Calculated properties

As measured, CdTe (zincblende, F-43m) has a density of 5.87 g/cm³. PBEsol predicts that CdTe in P6422 has a density of 6.559 g/cm^3, a mean nearest-neighbour (NN) spacing of 2.838 angstrom, an a-axis lattice constant of 4.527 angstrom, a c lattice constant of 10.27 angstrom and an average of the 4 shortest interatomic distances from the Cd site of 2.838 angstrom.

r²SCAN gives In3P2Sb in P31m a density of 5.106 g/cm^3, a mean nearest-neighbour (NN) spacing of 2.598 angstrom, an a-axis lattice constant of 7.472 angstrom, a c lattice constant of 7.105 angstrom and an average of the 4 shortest interatomic distances from the P site of 2.588 angstrom.

r²SCAN gives rhombohedral Al<sub>4</sub>PtCo<sub>2</sub> in R-3m (R-3m chemical order, 50% hetero-pairs) a density of 7.330 g/cm^3, a mean nearest-neighbour (NN) spacing of 2.434 angstrom, an a-axis lattice constant of 4.079 angstrom and a c lattice constant of 39.70 angstrom.

HSE06 predicts that triclinic Al<sub>2</sub>InB<sub>2</sub>As<sub>5</sub> in P1 (P1 chemical order, 50% hetero-pairs) has a density of 4.758 g/cm^3, a mean nearest-neighbour (NN) spacing of 2.229 angstrom, an a-axis lattice constant of 6.650 angstrom, a lattice parameter b of 6.656 angstrom and a c lattice constant of 10.06 angstrom.

PBEsol gives rhombohedral UNaN<sub>4</sub> in R-3m a density of 6.788 g/cm^3, a mean nearest-neighbour (NN) spacing of 2.093 angstrom, an a-axis lattice constant of 3.863 angstrom and a N-site bond distance averaged over the first neighbor shell of 2.178 angstrom.

When LiCoO2 (α-NaFeO2 type, R-3m) is measured, the density is 5.16 g/cm³. PBEsol gives hexagonal lithium cobalt oxide in P6<sub>3</sub>/mmc a density of 5.009 g/cm^3, a mean nearest-neighbour (NN) spacing of 1.961 angstrom, an a-axis lattice constant of 2.809 angstrom, a c lattice constant of 9.498 angstrom and an average of the 6 shortest interatomic distances from the Li site of 2.125 angstrom.

HSE06 predicts that CdSc2O4 in P-42m has a density of 3.784 g/cm^3, a mean nearest-neighbour (NN) spacing of 2.021 angstrom, an a-axis lattice constant of 4.810 angstrom, a c lattice constant of 5.051 angstrom and an average of the 4 shortest interatomic distances from the Sc site of 1.991 angstrom.

r²SCAN predicts that CaVS3 in Pnma has a density of 3.265 g/cm^3, a mean nearest-neighbour (NN) spacing of 2.469 angstrom, an a-axis lattice constant of 6.691 angstrom, a lattice parameter b of 9.120 angstrom, a c lattice constant of 6.242 angstrom and an average of the 2 shortest interatomic distances from the S site of 2.399 angstrom.

r²SCAN predicts that rhombohedral Sc<sub>2</sub>NAs in R-3m has a density of 4.794 g/cm^3, a mean nearest-neighbour (NN) spacing of 2.422 angstrom, an a-axis lattice constant of 3.448 angstrom, a c lattice constant of 18.05 angstrom and an average of the 6 shortest interatomic distances from the N site of 2.339 angstrom.

r²SCAN predicts that tetragonal PdMoTiTa in P4mm has a density of 11.05 g/cm^3, a mean nearest-neighbour (NN) spacing of 2.737 angstrom, an a-axis lattice constant of 3.224 angstrom, a c lattice constant of 6.234 angstrom and an average of the 14 shortest interatomic distances from the Ta site of 2.951 angstrom.

PBEsol gives Pb4Hg4Se2Te3S3 in Pm a density of 8.628 g/cm^3, a mean nearest-neighbour (NN) spacing of 2.776 angstrom, an a-axis lattice constant of 7.406 angstrom, a lattice parameter b of 4.183 angstrom, a c lattice constant of 14.31 angstrom and a β (conventional cell) of 100.1 °.

PBEsol gives orthorhombic Ga<sub>4</sub>Pd in Ccce a density of 7.405 g/cm^3, a mean nearest-neighbour (NN) spacing of 2.574 angstrom, an a-axis lattice constant of 5.498 angstrom, a lattice parameter b of 11.68 angstrom, a c lattice constant of 5.384 angstrom and an average of the 2 shortest interatomic distances from the Ga site of 2.575 angstrom.

r²SCAN predicts that hexagonal AlW<sub>2</sub>C in P6<sub>3</sub>/mmc has a density of 12.83 g/cm^3, a mean nearest-neighbour (NN) spacing of 2.286 angstrom, an a-axis lattice constant of 2.982 angstrom, a c lattice constant of 13.67 angstrom and an average of the 3 shortest interatomic distances from the W site of 2.123 angstrom.

r²SCAN gives tetragonal CuLi<sub>8</sub> in I4/mmm (+2% (100) biaxial strain) a density of 1.213 g/cm^3 and a mean nearest-neighbour (NN) spacing of 2.751 angstrom.

r2SCAN+rVV10 predicts that trigonal VWTa<sub>2</sub>O<sub>8</sub> in P3m1 has a density of 8.663 g/cm^3, a mean nearest-neighbour (NN) spacing of 2.038 angstrom, an a-axis lattice constant of 2.881 angstrom, a c lattice constant of 19.33 angstrom and an average of the 3 shortest interatomic distances from the O site of 2.039 angstrom.

r2SCAN+D3(BJ) predicts that HfSnVS6 in P312 has a density of 4.740 g/cm^3, a mean nearest-neighbour (NN) spacing of 2.435 angstrom, an a-axis lattice constant of 6.163 angstrom, a c lattice constant of 5.756 angstrom and an average of the 6 shortest interatomic distances from the Sn site of 2.556 angstrom.

PBEsol gives orthorhombic CoIr<sub>2</sub>W in Cmcm a density of 19.50 g/cm^3, a mean nearest-neighbour (NN) spacing of 2.615 angstrom, an a-axis lattice constant of 5.386 angstrom, a lattice parameter b of 9.293 angstrom, a c lattice constant of 4.269 angstrom and an average of the 12 shortest interatomic distances from the Ir site of 2.668 angstrom.

r²SCAN gives orthorhombic ordered Ge<sub>0.375</sub>Sn<sub>0.625</sub> in Fmm2 a density of 5.546 g/cm^3, a mean nearest-neighbour (NN) spacing of 2.615 angstrom, an a-axis lattice constant of 8.803 angstrom, a lattice parameter b of 8.825 angstrom, a c lattice constant of 12.51 angstrom and an average of the 4 shortest interatomic distances from the Sn site of 2.753 angstrom.

r²SCAN gives Ba2Fe2O5 in P4/mmm (remark: not the ground state) a density of 6.035 g/cm^3, a mean nearest-neighbour (NN) spacing of 2.146 angstrom, an a-axis lattice constant of 3.964 angstrom, a c lattice constant of 8.165 angstrom and an average of the 5 shortest interatomic distances from the Fe site of 1.986 angstrom.

r²SCAN predicts that SnGe3S4 in Pmmm has a density of 4.628 g/cm^3, a mean nearest-neighbour (NN) spacing of 2.712 angstrom, an a-axis lattice constant of 3.880 angstrom, a lattice parameter b of 5.511 angstrom, a c lattice constant of 7.801 angstrom and an average of the 6 shortest interatomic distances from the S site of 2.753 angstrom.

PBEsol predicts that cubic CoNi<sub>4</sub>Sc in F-43m has a density of 7.801 g/cm^3, a mean nearest-neighbour (NN) spacing of 2.462 angstrom, an a-axis lattice constant of 6.607 angstrom and an average of the 16 shortest interatomic distances from the Co site of 2.768 angstrom.

r²SCAN predicts that cubic Ni<sub>7</sub>W in Fm-3m has a density of 11.09 g/cm^3, a mean nearest-neighbour (NN) spacing of 2.506 angstrom, an a-axis lattice constant of 7.088 angstrom and an average of the 12 shortest interatomic distances from the Ni site of 2.506 angstrom.

HSE06 gives La4ScGa3O12 in P-1 a density of 6.834 g/cm^3, a mean nearest-neighbour (NN) spacing of 2.067 angstrom, an a-axis lattice constant of 5.545 angstrom, a lattice parameter b of 5.583 angstrom, a c lattice constant of 7.863 angstrom and an average of the 6 shortest interatomic distances from the Sc site of 2.070 angstrom.

HSE06 gives cubic ScCaRaPO<sub>6</sub> in F-43m a density of 6.276 g/cm^3, a mean nearest-neighbour (NN) spacing of 1.980 angstrom, an a-axis lattice constant of 7.739 angstrom and an average of the 6 shortest interatomic distances from the P site of 1.740 angstrom.